decomposition of SiH4* to SiH3* + H* over Mo(110) in the presence of coadsorbed cyclopentadienyl (Cp) at 2.3 nm⁻², surface cell area 1.75 nm² by harmonic transition-state theory on optB88-vdW//rev-vdW-DF2 (remark: the same calculation in rev-vdW-DF2 missed its lab check on clean surfaces' barriers; an adsorbed state may be short-lived; it may split as it lands) → log10 of the forward rate constant in s⁻¹ (200 °C) 12.9, log10 of the forward rate constant in s⁻¹ (300 °C) 12.9, log10 of the forward rate constant in s⁻¹ (400 °C) 12.9
cubic RuSi in Pm-3m, #221, point defect Nb_Ru, rich limits from the elemental reference phases or the onset of spontaneous vacancy formation, neglecting secondary compound phases by RPBE on r²SCAN geometries (remark: not checked against measurements; may not be converged with the cell's size) → solution energy (Ru-rich, Nb from bulk Nb) 0.58 eV, solution energy (Si-rich, Nb from bulk Nb) 0.11 eV
hydroxylated monoclinic HfO2(-111), with 2.3 terminal OH, 2.3 bridging OH and 2.3 H2O per nm², surface Hf atom (bonded to 6 O, and to O of the adsorbate; 2.0 Å below the adsorbate-free surface's top heavy atom) beside intact adsorbed Mo(CO)6, coverage 0.76 per nm² by HSE06 ΔSCF on r²SCAN+rVV10 geometries (remark: its lab check passed, but had no case like this; its calibration, in a metal, may not carry over; less sure for a transition metal in a compound) → core-level Hf 4f7/2 binding energy (from the vacuum level of the adsorbate-free surface, calibrated to one measured line) 21.17 eV
product complex of the gas-phase ligand exchange Ir(Me-amd)(CO)2 + AlH3 → IrH(CO)2 + AlH2(Me-amd), singlet; Me-amd: N,N'-dimethylacetamidinate by PBE0-D3(BJ)//ωB97X-D3(BJ) (remark: not checked against measurements) → enthalpy at 298 K relative to the separated reactants -214.4 kJ/mol
tetragonal (P42/nmc) Hf0.5Zr0.5O2 with Mg on 6.25% of the cation sites and W on 6.25% of the cation sites, stress-free, one quasi-random Hf14Zr14Mg2W2O64 cell by r²SCAN+rVV10 (remark: not checked against measurements; the tetragonal cell is distorted, and is tetragonal only on average) → mean optical permittivity 4.88
hexagonal InP in P6_3mc, #186, wurtzite phase, under pure shear stress on the (0001) plane in the [1-100] direction by DFT-r2SCAN → distance between the In-P neighbours that the load stretches most (at 0% shear strain) 2.564 Å, distance between the In-P neighbours that the load stretches most (at 1.4% shear strain) 2.564 Å, distance between the In-P neighbours that the load stretches most (at 3.5% shear strain) 2.564 Å, distance between the In-P neighbours that the load stretches most (at 7% shear strain) 2.568 Å, distance between the In-P neighbours that the load stretches most (at 10.5% shear strain) 2.573 Å, distance between the In-P neighbours that the load stretches most (at 14% shear strain) 2.582 Å
zinc-blende GaAs in F-43m, #216, Zn_Ga-V_As, charge +1, spin 1/2, about Cs symmetry, nucleus: Ga with 3 As at 2.40 to 2.41 Å, 4.24 Å from the atom with the most spin, mean of 2 alike by r²SCAN on HSE06 geometries (remark: this charge is never the stable one; the isotropic part lacks core polarization; in a test radical the isotropic part was over 25% off the all-electron value) → isotropic ⁶⁹Ga hyperfine coupling a 27.1 MHz, axial ⁶⁹Ga hyperfine coupling b (A∥ = a + 2b) 15.3 MHz
K on Ru's site in amorphous Ru50Zr50, mean over sites by RPBE on r²SCAN geometries (remark: not checked against measurements; a learned potential made the glass; some hops differ from the host atom's; sites were chosen for an easy hop of the host's atom) → binding energy to a neighbouring Ru vacancy (positive if they attract) 1.08 eV
the aqueous cleavage of the Ge-Si bond of GeH2(SiH3)-SiH3 (a cluster model of SiGe) by F⁻, 2 further explicit waters, etchant at 1 mol/L, direct path with no adduct by r²SCAN-D4/SMD//B3LYP-D4 (remark: this method missed its lab check; the change with temperature is unreliable; ωB97M-V's barriers for Ge and SiGe are far above those from measured etch rates) → log10 of the Eyring rate per bond in s⁻¹ (80 °C, 1 mol/L of etchant) -11.9
amorphous Al2O3 with 7.2 × 10¹⁴ F atoms/cm², etch step *AlF2 + HF(g) → *AlF2-F + H (on 1 O) (HF splitting its H-F bond), Al site with initial bonds d(Al–F) = 1.65 and 1.72 Å, d(Al–O) = 1.79 and 1.82 Å, A_cell = 1.11 nm² by RPBE//r²SCAN+rVV10 (remark: not checked against measurements; one patch of a glass that a learned potential made; one site of one small amorphous model; the surface is metastable, as it has a lower form) → adsorption energy before reaction (negative if bound) -0.62 eV, reaction energy (from the separated reactants to the product) -0.51 eV
wurtzite AlN in P6_3mc, #186, C_N-S_N, charge +1, spin 1/2, about Cs symmetry, nucleus: C with 4 Al at 1.94 to 2.03 Å, part of the defect and with the most spin by r²SCAN on HSE06 geometries → net spin on the atom (in its Voronoi cell) 0.630 electrons
amorphous In2O3 (a-In2O3), O atom (bonded to 4 In; 3.26 Å from the defect) at interstitial H (charge +1; as a hydroxyl; nearest metals In at 2.6 Å, In at 2.6 Å, In at 2.6 Å, In at 2.7 Å and In at 2.8 Å) by HSE06 on r²SCAN geometries (remark: such values missed their lab check; a learned potential made the glass) → quadrupole coupling C_Q of ¹⁷O 2.28 MHz
the gas-phase dissociation Si(OMe)3(dmae)⁺ → Si(OMe)2(dmae)⁺ + OCH3, dmae: 2-dimethylaminoethoxo by ωB97M-V//ωB97X-D3(BJ) (remark: not checked against measurements) → dissociation energy at 0 K 1.64 eV
cubic GaP, point defect Ge_P, net magnetization 1 μB (q = 0), 0 μB (q = -1) by DD-r²SCAN + one-dimensional multiphonon theory with HSE06 coupling (remark: from an extrapolated curve; near or past the s-wave limit, so it only shows fast capture; such values missed their lab check badly, and real capture can be far faster) → direct multiphonon capture cross-section at 300 K (hole capture at charge -1) 1.1e-13 cm²
amorphous indium zinc oxide with an atomic In:Zn ratio of 5:1, H atom (of a hydroxyl; nearest O at 1.003 and 1.68 Å; its O has In at 2.12 Å (which has 6 O), In at 2.24 Å (4 O), In at 2.50 Å (6 O)) at interstitial H (charge -1; as a hydroxyl; nearest metals Zn at 2.4 Å, In at 2.6 Å, In at 2.9 Å, In at 3.0 Å and In at 3.0 Å) by DFT-r2SCAN (remark: such values missed their lab check, which had only other elements; a learned potential made the glass; the structure isn't a minimum in HSE06; it may ionize in a larger cell; metals trap two of the electrons, and in HSE06 such forms are almost never as stable as charge +1; includes a lasting rearrangement of the glass) → quadrupole coupling C_Q of ²H 0.186 MHz, field-gradient asymmetry η 0.05
As-doped Si3Ge (P-4m2, 1.04% of Si sites substituted, 3.8×10²⁰ cm⁻³), chemically ordered alloy, neutral supercell dopants, site coordinated by 2 Si + 2 Ge, host r2SCAN lattice constants, mm2 site symmetry, SOC neglected by DFT-r2SCAN (remark: not checked against measurements; another form is close in energy, and other methods may prefer it) → Fermi level above the conduction band edge (undoped host with as many electrons in rigid bands) 0.299 eV, density of states at the Fermi level (undoped host with as many electrons in rigid bands) 3.1e+21 per eV per cm³
Pd_5/O-TiN(111) (full O layer on the next N sites), best structure from the search, no reaction with the substrate by DFT-PBEsol (remark: the same calculation in r2SCAN+rVV10 missed its lab check; an idealized termination) → binding energy per atom against isolated adatoms (positive if bound) 0.79 eV, energy to detach one atom as an isolated adatom 1.12 eV, energy per atom relative to the bulk metal 1.88 eV, binding energy per atom against free atoms (positive if bound) 2.56 eV, energy to split into adsorbed clusters of 3 and 2 atoms 2.63 eV
polar o-HfO2 with 6.25% of the cations replaced by Lu and 1.56% of the O sites left vacant as compensation, (001) epitaxial film, biaxial strain of -2%, alloy modelled by one Hf30Lu2O63 SQS, spatially uniform switching where the spacer layers turn polar and the polar layers turn into spacers by DFT-r2SCAN (remark: the same calculation in r2SCAN+rVV10 missed its lab check; real films switch at far lower fields) → intrinsic coercive field from the path's steepest slope (forward) 15.3 MV/cm, intrinsic coercive field from the path's steepest slope (backward) 13.3 MV/cm
Si2H6 on the Co/Si-terminated (100) surface of CoSi at an initial PF3 coverage of 4.3 nm⁻², surface cell area 1.17 nm² by RPBE//rev-vdW-DF2 (remark: the same calculation in rev-vdW-DF2 missed its lab check on clean surfaces; an adsorbed state may be short-lived; it may split as it lands) → change in adsorption energy from the clean surface (positive if weaker) 1.37 eV
W substituting for Al at the coincidence interface of RuAl(110) with Ti-terminated TiN(111), one solute atom per 1.64 nm², matched at 13:21 surface cells, rotated by 11.3°, TiN strained by 1.7% and -1.2% by DFT-r2SCAN (remark: this method missed its lab check; an idealized interface, with no sites tried inside the TiN; the conductor would break within itself first) → Rice-Wang change in the work of separation per solute atom (negative if embrittling) (solute on the RuAl fracture surface) -0.24 eV, change in the work of separation per area (solute on the RuAl fracture surface) -0.02 J/m²
the reaction Ru(cymene)(chd)* → Ru(cyclo[C(CH(CH3)2)CHCHC(CH2)CHCH])(chd)* + H* on Ru(0001) precovered with 7.5 O per nm², 1.59 nm² cell, chd: 1,3-cyclohexadiene, cymene: p-cymene by RPBE//rev-vdW-DF2 (remark: any barrier to entering the layer is left out) → energy of the transition state relative to the gas-phase reactant 1.51 eV
substitutional hydrogen on an oxygen site, H_O, in amorphous indium hafnium zinc oxide (In:Hf:Zn = 3:1:2), averaged across sites by HSE06 (relaxed in HSE06) (remark: a learned potential made the glass; not checked against measurements; leaves out levels buried in the valence band, so may be too shallow; some of its traps are shallow in r2SCAN, and may ionise in a larger cell) → filled Kohn-Sham defect level relative to the conduction band minimum (charge -1) -1.27 eV
AlAs (F-43m) with 6.25% of the As atoms replaced by Ge (1.4×10²¹ cm⁻³), neutral dopants arranged periodically, fixed undoped r2SCAN cell, without spin-orbit interaction by TASK on r²SCAN geometries (remark: not checked against measurements) → number of free holes per dopant 1
amorphous Ta2O5 surface at a coverage of 4.7 OH per nm², surface O atom (bonded to H and Ta, and to Al of the adsorbate; 0.8 Å below the adsorbate-free surface's top heavy atom; one of 2 alike) beside the adsorbed product of the step O-H* + AlMe2Cl → O-AlMeCl* + CH4, surface coverage 0.79 nm⁻² by r²SCAN ΔSCF on r²SCAN+rVV10 geometries (remark: its lab check passed, but had no case like this; one small patch, and a learned potential made the glass; the surface is metastable, as it has a lower form; the product may have lower forms) → core-level O 1s binding energy (from the vacuum level of the adsorbate-free surface, calibrated to one measured line) 536.75 eV, core-level O 1s binding-energy shift (relative to the substrate's own line) 1.52 eV, initial-state part of the O 1s shift (relative to the substrate's own line) 0.18 eV, final-state (screening) part of the O 1s shift (relative to the substrate's own line) 1.34 eV